{"formula": "HfSSe", "sg": "P3m1", "case": "+1.5% uniaxial strain along [0001]", "xc": "PBE+D3(BJ)", "wavenumber of the lowest-lying optical phonon at the Brillouin zone centre (negative if imaginary) [1/cm]": 107.4}
{"formula": "NiCuZn2", "sg": "Pmmm", "xc": "DFT-PBE", "wavenumber of the lowest-lying optical phonon at the Brillouin zone centre (negative if imaginary) [1/cm]": 127.4}
{"formula": "MgGeN2", "sg": "R3m", "case": "+1.5% biaxial strain in the (0001) plane, other dimensions held", "xc": "DFT-PBEsol", "wavenumber of the lowest-lying optical phonon at the Brillouin zone centre (negative if imaginary) [1/cm]": 155.5}
{"formula": "Sn2GeSe6", "sg": "P-31m", "case": "P = 3 GPa", "xc": "PBE+D3(BJ)", "wavenumber of the lowest-lying optical phonon at the Brillouin zone centre (negative if imaginary) [1/cm]": 41.55}
{"formula": "Al5P2As3", "sg": "R3m", "xc": "PET-OMat-S (machine-learned potential)", "wavenumber of the lowest-lying optical phonon at the Brillouin zone centre (negative if imaginary) [1/cm]": 54.77}
{"formula": "CdHgSTe", "sg": "P3m1", "case": "+1% uniaxial strain along [0001], other dimensions held", "xc": "SevenNet-0+D3(BJ) (machine-learned potential)", "wavenumber of the lowest-lying optical phonon at the Brillouin zone centre (negative if imaginary) [1/cm]": 22.86}
{"formula": "ordered Hf0.5Zr0.5SiO4", "sg": "I-4m2", "case": "(001)-plane biaxial strain: -1.5%", "xc": "DFT (LDA)", "wavenumber of the lowest-lying optical phonon at the Brillouin zone centre (negative if imaginary) [1/cm]": 103.2}
{"formula": "indium monotelluride (InTe)", "sg": "P63/mmc", "case": "(0001)-plane biaxial strain: -2.4%", "xc": "PBEsol+D3(BJ)", "wavenumber of the lowest-lying optical phonon at the Brillouin zone centre (negative if imaginary) [1/cm]": 25.13}
{"formula": "AuGaBi2", "sg": "P4/mmm", "xc": "MACE-MPA-0 (machine-learned potential)", "wavenumber of the lowest-lying optical phonon at the Brillouin zone centre (negative if imaginary) [1/cm]": 11.98}
{"formula": "Al3NPAs", "sg": "P3m1", "case": "(0001)-plane biaxial strain: +2%, cell clamped out of plane", "xc": "DFT-r2SCAN", "wavenumber of the lowest-lying optical phonon at the Brillouin zone centre (negative if imaginary) [1/cm]": 89.09}
{"formula": "CdAgZn2", "sg": "Fm-3m", "xc": "DFT-PBE", "wavenumber of the lowest-lying optical phonon at the Brillouin zone centre (negative if imaginary) [1/cm]": 120.9}
{"formula": "Nb3V3SnGe", "sg": "Pmm2", "xc": "PET-OMat-S (machine-learned potential)", "wavenumber of the lowest-lying optical phonon at the Brillouin zone centre (negative if imaginary) [1/cm]": 97.26}
{"formula": "GeSn2N4", "sg": "I-42d", "case": "P = 4 GPa", "xc": "DFT-PBE", "wavenumber of the lowest-lying optical phonon at the Brillouin zone centre (negative if imaginary) [1/cm]": 79.25}
{"formula": "cesium hexachlorogermanate (Cs2GeCl6)", "sg": "Fm-3m", "case": "(001)-plane biaxial strain: -0.75%", "experimental value": "unstrained Cs2GeCl6 (I1_1, Fm-3m): refractive index = 1.68 (at 589 nm)", "xc": "DFT-PBEsol", "wavenumber of the lowest-lying optical phonon at the Brillouin zone centre (negative if imaginary) [1/cm]": 49.92, "average high-frequency dielectric constant": 3.018, "mean long-wavelength refractive index": 1.737}
{"formula": "TaCu", "sg": "P4/nmm", "xc": "DFT-PBE", "wavenumber of the lowest-lying optical phonon at the Brillouin zone centre (negative if imaginary) [1/cm]": 106.8}
{"formula": "pyrochlore lanthanum dititanate", "case": "(001)-plane biaxial strain: +2%", "xc": "DFT-PBEsol", "wavenumber of the lowest-lying optical phonon at the Brillouin zone centre (negative if imaginary) [1/cm]": -155.7}
{"formula": "Sr2PbTiO6", "sg": "Amm2", "xc": "SevenNet-l3i5 (machine-learned potential)", "wavenumber of the lowest-lying optical phonon at the Brillouin zone centre (negative if imaginary) [1/cm]": 56.73}
{"formula": "BaSnTi2O6", "sg": "Amm2", "xc": "DFT-PBEsol", "wavenumber of the lowest-lying optical phonon at the Brillouin zone centre (negative if imaginary) [1/cm]": 67.35}
{"formula": "YAgOS", "sg": "I-4m2", "xc": "PET-MAD-S 1.6 (machine-learned potential)", "wavenumber of the lowest-lying optical phonon at the Brillouin zone centre (negative if imaginary) [1/cm]": -245.0}
{"formula": "lutetium tantalate (LuTaO4)", "sg": "P-4m2", "case": "P = 5 GPa", "xc": "DFT-PBEsol", "wavenumber of the lowest-lying optical phonon at the Brillouin zone centre (negative if imaginary) [1/cm]": -135.8}
{"formula": "PbGe7", "sg": "Pmm2", "xc": "DFT-PBEsol", "wavenumber of the lowest-lying optical phonon at the Brillouin zone centre (negative if imaginary) [1/cm]": 38.54}
{"formula": "Hg3S2Se", "sg": "R3", "xc": "Stillinger-Weber (force field)", "wavenumber of the lowest-lying optical phonon at the Brillouin zone centre (negative if imaginary) [1/cm]": 51.32}
{"formula": "LiBiO3", "sg": "R-3", "xc": "SevenNet-l3i5 (machine-learned potential)", "wavenumber of the lowest-lying optical phonon at the Brillouin zone centre (negative if imaginary) [1/cm]": 81.64}
{"formula": "ThRu2Ga2", "sg": "I4/mmm", "xc": "PET-OMat-S (machine-learned potential)", "wavenumber of the lowest-lying optical phonon at the Brillouin zone centre (negative if imaginary) [1/cm]": 73.63}